First-principles data

HSE06 predicts that a defect pair of a S substitutional and a S substitutional in C (Fd-3m, No. 227) (charge -1, spin 1/2, about Cs symmetry, nucleus: C with 3 C at 1.52 to 1.55 Å and 1 S at 2.10 Å, 2.1 Å from the atom with the most spin) has an A_iso(¹³C) of 85.8 MHz, a dipolar ¹³C hyperfine coupling constant T (A∥ = a_iso + 2T) of 13.1 MHz, a site spin magnetisation (Voronoi-cell integration) of 0.113 electrons, a l = 0 projected spin population in the atom's PAW sphere of 0.014 electrons and a local p-channel spin population (PAW-sphere projection) of 0.072 electrons.
r2SCAN+rVV10//rev-vdW-DF2 predicts that the reaction (CH3)2NNH2* → CH3N(CH2)NH2* + H* on Ru(0001) precovered with 2.9 tmm per nm² (1.02 nm² cell, tmm: trimethylenemethane) (remark: the same calculation in rev-vdW-DF2 missed its lab check on clean surfaces' barriers; the barrier may be too high, as the path starts above the reactants' lowest state) has a forward activation barrier from the adsorbed reactant of 1.02 eV, a transition-state energy referenced to the vapour-phase reactant of 0.15 eV and a coverage-induced shift of the transition-state energy from its clean-surface value, both relative to the gas phase of 1.67 eV.
harmonic transition-state theory on optB88-vdW//rev-vdW-DF2 predicts that the reaction H2* → 2 H* on Ni-terminated δ-Ni2Si(100) (axes b < a < c) precovered with 2.9 PF3 per nm² (in-plane cell area 1.05 nm²) (remark: the same calculation in rev-vdW-DF2 missed its lab check on clean surfaces' barriers) has a log10 k_fwd (s⁻¹) at 200 °C of 9.3, a log10 k_fwd (s⁻¹) at 300 °C of 10.0, a log10 k_fwd (s⁻¹) at 400 °C of 10.5, a log10 of the reverse rate constant in s⁻¹ at 300 °C, per site at unit coverages of 9.5 and a log10 γ (reaction probability per gas-phase collision with the surface, no blocking by the layer, 300 °C) of -0.7.
r2SCAN+rVV10 predicts that a short-circuited Cu(001)/PbZr0.5Ti0.5O3(001)/Cu(001) capacitor with a tetragonal P4mm film (16 cation planes thick, ending in (Zr,Ti)O2 below and PbO above, ordered alloy, fcc Cu strained to fit the film, single domain) (remark: not checked against measurements; an interface reacted) has a change in mean electron barrier of both interfaces on polarization reversal (P_up − P_down) of 0.54 eV, an energy of the up-polarized state relative to the down-polarized state of -0.87 J/m² and a top-electrode bias that makes the up and down polarization states degenerate, to first order of 0.54 V.
r2SCAN+rVV10 gives the reaction O-H* + O-Mg(OH)* → (O)2Mg* + H2O (condensation; following O-H* + MgCp2 → O-Mg(C5H5)* + CpH and then O-Mg(C5H5)* + H2O → O-Mg(OH)* + CpH; the grafted Mg is bonded to one O and two OH of the surface) on hydroxylated α-Al2O3(0001), with 15.3 bridging OH per nm² (in-plane supercell area of 1.37 nm²) a position of the slab's highest filled level on the vacuum scale prior to the reaction step of -5.52 eV, a position of the initial slab's lowest empty electronic state relative to E_vac of -0.88 eV and a Δμ_z per cell at the TS relative to the surface before reaction (z along the outward normal) of 0.35 e Å.
HSE06 predicts that Sn substituting for Zr in monoclinic ZrO2 (charge -1, spin 1/2, about C1 symmetry, nucleus: Sn with 6 O at 2.07 to 2.37 Å, part of the defect and with the most spin) (remark: this charge is never the stable one; the isotropic part lacks core polarization) has a principal ¹¹⁹Sn hyperfine coupling constant of smallest magnitude of -24830 MHz, an intermediate-magnitude principal value of the ¹¹⁹Sn hyperfine tensor of -24839 MHz and an A(¹¹⁹Sn) principal value (largest in magnitude) of -25031 MHz.
r2SCAN+rVV10 predicts that a Zr atom (in C6H18N3Zr; bonded to 3 N, and to 2 O of the surface) of the adsorbed product of the step Zr(NMe2)4 → Zr(NMe2)3* + NMe2* on bare wurtzite ZnO(10-10) surface (surface coverage 0.75 nm⁻²) (remark: the product may have lower forms) has a shortest Zr–N bond length of 2.07 Å, a largest bonded Zr–N distance of 2.25 Å, a shortest adsorbate–surface Zr–O distance of 2.05 Å, a Zr-O bond length to surface (max) of 2.11 Å and a height along the surface normal, measured from the adsorbate-free slab's topmost heavy atom of 1.6 Å.
HSE06 gives a Hf atom (bonded to 6 O at 1.92 to 2.23 Å; 3.0 Å from the defect's centre; 5.9 Å into the amorphous HfO2 from the other interface) at interstitial H (charge +1; 4.7 Å into the amorphous HfO2 from the interface) in a stack of amorphous HfO2/amorphous Al2O3 heterostructure (remark: one small model of the interface) a Hf IAO charge (ground state) of 1.54 e.
r²SCAN predicts that an O atom (bonded to 2 Ga and 1 Zn; 2.75 Å from the defect) at interstitial H (charge +1; as a hydroxyl; nearest metals Zn at 2.3 Å, Ga at 2.6 Å, Ga at 2.6 Å, Zn at 2.6 Å and Zn at 2.7 Å) in amorphous ternary oxide containing gallium and zinc in a mole ratio of 1 to 1 (remark: such values missed their lab check; a learned potential made the glass) has a ¹⁷O quadrupolar coupling constant C_Q of 3.83 MHz and an EFG asymmetry parameter η of 0.40.
RPBE on r2SCAN geometries gives a primary O recoil in InGaZnO4 (layered, ordered Ga/Zn sites, lattice constants b < a < c, 2 Ga + 2 Zn neighbours, 182 atoms, T = 0 K, PKA direction [0.08 1 0.03], 40° from the nearest bond direction, impact parameter 0.6 Å on the O atom 3.2 Å along the path, single run with E_PKA = 17.2 eV) (remark: not checked against measurements; may be off, as a trajectory didn't conserve energy well; may depend on the k-points and the cell's size) a trajectory's peak potential energy above that of the defect-free crystal of 12.46 eV.
optB88-vdW//rev-vdW-DF2 gives the reaction Al(CH3CH(CH2)CH3)(dmap)* → Al(CH3CH(CH2)CH3)* + dmap* on Al/Cu-terminated θ-CuAl2(101) (dmap: 1-dimethylamino-2-propoxide) (remark: the same calculation in rev-vdW-DF2 missed its lab check) a forward activation barrier from the adsorbed reactant of 1.36 eV.
HSE06 gives a defect pair of Zr substituting for La and N substituting for O in A-type La2O3 (charge +1, spin 1/2, on the O site with 6 La at a mean 2.73 Å, about C1 symmetry, nucleus: O with 4 La at 2.36 to 2.50 Å, 4.87 Å from the atom with the most spin) (remark: this charge is never the stable one) a ¹⁷O principal hyperfine coupling constant (smallest in magnitude) of -2.69 MHz, a principal component of A(¹⁷O) with the second-largest magnitude of -2.74 MHz, a ¹⁷O principal hyperfine coupling constant (largest in magnitude) of -8.99 MHz and a core-polarization contribution to the ¹⁷O isotropic hyperfine coupling constant of 1.70 MHz.
PBEsol on HSE06 geometries gives Pd substituting for Si in 4H-SiC (4H polytype, charge 0, spin 1, on the hexagonal site of Si, about Cs symmetry, nucleus: C with 3 Si at 1.86 to 1.89 Å and 1 Pd at 2.03 Å, 2.03 Å from the atom with the most spin, mean of 2 alike) (remark: the ground state is unsure) an A_iso(¹³C) of 4.25 MHz, a dipolar ¹³C hyperfine coupling constant T (A∥ = a_iso + 2T) of 4.69 MHz and a site spin magnetisation (Voronoi-cell integration) of 0.128 electrons.
rev-vdW-DF2 gives an ordered monolayer of the thiol C18H38S (R-SH → RS* + ½ H2, R = octadecyl) on pristine (0001) facet of Co (surface density 5.44 molecules per nm², 2 in each cell) (remark: not checked against measurements) a SAM formation energy per molecule vs the unfunctionalized surface and gas-phase precursor (negative if exothermic) of -3.15 eV, a ΔE_rxn per unit area (vs uncoated surface + gas, negative if exothermic) of -17.1 eV/nm² and a φ (uncoated substrate) of 5.23 eV.
r²SCAN predicts that substitutional Te on the Si site at a perfect 60° dislocation in Si (Fd-3m, No. 227) (Burgers vector 1/2⟨110⟩, line along ⟨110⟩, glide plane (111), core structure: glide set, with a 5/7 ring and its core atoms paired along the line, one defect per 15.4 Å of line) (remark: not checked against measurements) has a charge transition level ε(+2/+1) in the bulk, relative to the VBM of 0.42 eV and a charge transition level ε(+1/0) in the bulk, relative to the VBM of 0.67 eV.
ωB97X-D3(BJ) gives an intermediate minimum on the potential energy surface for the gas-phase ligand exchange PtCl2(CO)2 + GeH4 → PtHCl(CO)2 + GeH3Cl (singlet, Pt–Cl not yet broken, Pt–H already formed, no other reacting bond present) a ΔS with respect to the free reactants at 298 K and 1 bar of -126.9 J/(mol K), a platinum–germanium interatomic distance for the additional bond joining the reactants of 2.43 Å, a Pt–Ge Mayer BO (additional inter-reactant bond) of 0.70, a chlorine–hydrogen interatomic distance for the additional bond joining the reactants of 3.96 Å, a Cl–H Mayer BO (additional inter-reactant bond) of 0.14 and a Σq_Hirshfeld (atoms of reactant 1) of -0.02 e.
HSE06 ΔSCF on r2SCAN+rVV10 geometries gives a surface O atom (bonded to In, and to Ta of the adsorbate; 1.0 Å above the adsorbate-free surface's top heavy atom) beside reacted TaCl5 (split into Cl4Ta (on In and O) and Cl (on In)) on adsorbate-free In2O3(111) in the bixbyite structure (surface coverage 0.56 nm⁻²) (remark: its lab check passed, but had no case like this; other products may be lower) an O 1s binding energy (referenced to the vacuum level of the adsorbate-free surface, calibrated to one measured line) of 535.60 eV and an O 1s core-level shift with respect to the substrate line of 0.70 eV.
r2SCAN+rVV10//rev-vdW-DF2 predicts that the NH3* → NH2* + H* step on a η2-CuAl(001) slab with Al/Cu termination, Miller indices referred to axes b < c < a (remark: not checked against measurements) has a reaction energy with each species adsorbed separately of -0.20 eV.
HSEsol predicts that a defect pair of the Li interstitial and Mg substituting for Si in α-quartz SiO2 (lowest-energy configuration for each charge state) (remark: the supercell may bias an open shell's anisotropy; not checked against measurements) has a biaxial strain coefficient of the formation energy, (001) plane, tensile strain positive, charge state q = 0 of -112 meV/%, a lowest slope of formation energy vs. tensile strain among defect orientations, uniaxial stress along [100], charge 0 of -75 meV/% and a strain sensitivity of the defect formation energy under [100] uniaxial tensile stress, signed maximum over orientations (q = 0) of -2 meV/%.
r²SCAN gives an O atom (bonded to 1 In and 2 Ga; 2.82 Å from the defect) at an O vacancy holding one H (charge +1; as H on metal; the missing O was bonded to 2 In and 1 Ga; nearest metals Ga at 1.9 Å, In at 2.3 Å, In at 2.6 Å, In at 3.2 Å and In at 3.4 Å) in amorphous ternary oxide containing indium and gallium in a mole ratio of 2 to 1 (remark: not checked against measurements; a learned potential made the glass; without the cell's charged background, about 0.2 eV higher per unit of positive charge; with the core hole its sign may differ) an O 1s XPS binding energy shift (initial-state approximation) referenced to the mean of all O sites in the defect-free film of 0.39 eV and an initial-state O 1s core-level binding energy shift relative to the same atom in the defect-free structure of 0.12 eV.
PBEsol on HSE06 geometries gives Ni substituting for Mg in MgO (Fm-3m, No. 225) (charge +1, spin 1/2, about D4h symmetry, nucleus: Ni with 6 O at 1.94 to 2.13 Å, part of the defect and with the most spin) (remark: not checked against measurements) a nickel-61 quadrupolar coupling constant C_Q of -40.4 MHz.
r2SCAN+rVV10//rev-vdW-DF2 gives the reaction RhCp(CO)2(g) + 25/4 O2(g) → Rh(s) + 5 CO2(g) + 2 CO(g) + 5/2 H2O(g) (remark: this method missed its lab check, putting depositions too far uphill) a reaction energy (electronic) of -24.73 eV, a reaction free energy at 200 °C with each gas at 1 bar of -25.96 eV, a reaction free energy at 300 °C with each gas at 1 bar of -26.23 eV and a reaction free energy at 400 °C with each gas at 1 bar of -26.51 eV.
optB88-vdW on rev-vdW-DF2 geometries gives an ordered monolayer of the sulfonic acid C12H26O3S (R-SO3H → RSO3* + ½ H2, R = dodecyl) on pristine (111) facet of Ni (surface density 3.85 molecules per nm², 1 in each cell) (remark: this kind of calculation missed its lab check; such changes were mostly too negative; noisy by about 0.05 eV) a work function difference (coated minus uncoated) of -0.35 eV.
r²SCAN predicts that Ta substituting for Rh in RhAl (Pm-3m, No. 221) (Δμ_i ≤ 0 and vacancy E_f ≥ 0 as the only bounds on the rich limits, no limits from other compounds) (remark: not checked against measurements) has a heat of solution of bulk tantalum at the Rh-rich limit of 3.34 eV and a heat of solution of bulk tantalum at the Al-rich limit of 1.56 eV.
HSE06 predicts that a defect pair of a N-site vacancy and Mg substituting for Al in w-AlN (charge +1, spin 1/2, about Cs symmetry, nucleus: Mg with 3 N at 1.99 to 2.01 Å, part of the defect, 3.33 Å from the atom with the most spin) (remark: the isotropic part lacks core polarization) has a ²⁵Mg HFC principal component A_ii (smallest in magnitude) of -5.77 MHz, a principal value of A(²⁵Mg) with the second-largest magnitude of -5.83 MHz and a largest-magnitude ²⁵Mg A-tensor eigenvalue of -11.4 MHz.
HSE06 predicts that near-interface V_N, SiO2 on the polar faces of GaN (depth 0.7 Å in GaN, interface 2 = N-polar (000-1) GaN meeting SiO2, 3 Ga + 1 Si nearest neighbours) (remark: one site in one model; the defect moves or rebonds away from this site; includes a wider rearrangement of the stack; this method missed its lab check) has a thermodynamic charge-state transition energy (+3/+1) from the valence band top of GaN of 1.27 eV, a conduction band minimum of GaN minus the (+3/+1) charge transition level of 1.94 eV, a (+3/+1) charge transition level above the VBM of amorphous SiO2 of 2.32 eV and a depth of the (+3/+1) defect level below the conduction band edge of amorphous SiO2 of 5.15 eV.
r2SCAN+rVV10 predicts that the band of the wag of NH2 bonded to Hf and N (mixed with the N-N stretch of NH2 bonded to Hf and N; one mode per cell) at the reacting site after the step N-HfCl3* + N2H4 → N-HfCl2(NHNH2)* + HCl (earlier: HfCl4 binds at N-H and loses Cl as HCl) on (0001)-oriented β-Si3N4 with 6.0 NH2 and 6.0 NH surface species per nm² (in-plane cell area of 1.5 nm²) (remark: such values missed their lab check in r2SCAN+rVV10; the product may have lower forms) has a harmonic vibrational frequency of 897 cm^-1 and a harmonic frequency of the deuterated isotopologue (D replacing H) of 716 cm^-1.
r²SCAN gives Ni in place of Co at the Σ = 5 (310) symmetric tilt grain boundary (tilt axis [001]) in fluorite CoSi2 (on the most open Co site of the GB, 1 solute/0.89 nm²) (remark: not checked against measurements) a segregation energy from substitutional solution in the CoSi2 bulk (negative when the solute is bound) of -0.01 eV.
optB88-vdW//rev-vdW-DF2 predicts that AlF2I adsorbed on the (100) facet of NiAl with Al as the terminating layer (remark: the same calculation in rev-vdW-DF2 missed its lab check on binding energies) has an adsorption free energy in the harmonic approximation at 200 °C and 10 Pa of -1.65 eV, an adsorption free energy in the harmonic approximation at 300 °C and 10 Pa of -1.39 eV and an adsorption free energy in the harmonic approximation at 400 °C and 10 Pa of -1.13 eV.
HSE06 ΔSCF predicts that an O atom (bonded to 1 H at 0.96 Å, 1 Zn at 1.99 Å, 1 In at 2.17 Å and 1 Hf at 2.36 Å; bonded to the added H; 0.1 Å into the amorphous InGa3Zn2O8 from the interface) at a Ga vacancy with added 2 H (charge +2; spin moment 1 μB; 2.3 Å into the amorphous InGa3Zn2O8 from the interface) in a stack of amorphous HfO2 on amorphous InGa3Zn2O8 (remark: atoms' shifts narrowly missed their lab check; one small model of the interface; the mean of any spin-split line; includes a wider rearrangement of the stack; an unsure alignment; atoms move off their sites; the passivant doesn't stay bonded at the defect) has an E_B − ⟨E_B⟩ for O 1s (average taken inside the amorphous InGa3Zn2O8 without the defect) of 1.67 eV.
collision-limit rate theory on ωB97M-V//ωB97X-D3(BJ) predicts that the ligand-exchange pathway from Ti(CH3)3F + Al(CH3)3 to Ti(CH3)4 + Al(CH3)2F in the gas phase (remark: not checked against measurements; no saddle was found, and the real rate may be far lower) has a log10 of an upper limit on the rate constant (cm³ molecule⁻¹ s⁻¹) at 100 °C in the high-pressure limit of -13.8, a log10 of an upper limit on the rate constant (cm³ molecule⁻¹ s⁻¹) at 200 °C in the high-pressure limit of -12.8, a log10 of an upper limit on the rate constant (cm³ molecule⁻¹ s⁻¹) at 300 °C in the high-pressure limit of -12.2 and a log10 of an upper limit on the rate constant (cm³ molecule⁻¹ s⁻¹) at 400 °C in the high-pressure limit of -11.7.
rev-vdW-DF2 gives the band of the Mo-C stretch of C bonded to three Mo and O (one mode per cell) at the reacting site after the step Ru(dmbd)(CO)3 → Ru(dmbd)(CO)2* + CO* (dmbd = 2,3-dimethylbutadiene) on pristine Mo(110) slab (in-plane cell area of 1.1 nm²) (remark: such values missed their lab check in r2SCAN+rVV10; the product may have lower forms) a harmonic vibrational frequency of 400 cm^-1.